First-principles data

Calculations on SrIrAs (space group P63/mmc) with rSCAN yield a density of states within about 0.2 eV of the Fermi level of 0.768 states/eV per atom. Calculations on Ti6Cd2Cu (space group Fmmm) (+0.75% uniaxial strain along [010]) with WC yield a density of states within about 0.2 eV of the Fermi level of 0.849 states/eV per atom. With LDA, we obtain for Zr3S4Te2 (space group #164) a density of states within about 0.2 eV of the Fermi level of 0.277 states/eV per atom. Calculations on Mg5C (space group R-3m) with r²SCAN+SOC yield a density of states within about 0.2 eV of the Fermi level of 0.444 states/eV per atom. With WC+SOC, we obtain for Sc2GaAl3 (space group #166) a density of states within about 0.2 eV of the Fermi level of 0.581 states/eV per atom. With r2SCAN, we obtain for Ag (uniaxial strain ε = -2% along [110]) a density of states within about 0.2 eV of the Fermi level of 0.256 states/eV per atom, a mean Fermi velocity of 14.76 10⁵ m/s, a Drude plasma energy (mean over directions) of 9.368 eV, a resistivity times mean free path, ρλ (mean over directions) of 8.488 10⁻¹⁶ Ω m², an energy relative to the unstrained cell of 1.726 meV/atom and a uniaxial stress, positive in tension of -2.000 GPa. In experiments on unstrained Ag (Fm-3m), the plasma energy is 9.2 eV (Drude plasma energy). With WC, we obtain for Ag4Si (space group Cmmm) a density of states within about 0.2 eV of the Fermi level of 0.341 states/eV per atom. Calculations on antiperovskite Ti3AlC with HSEsol yield a density of states within about 0.2 eV of the Fermi level of 0.392 states/eV per atom.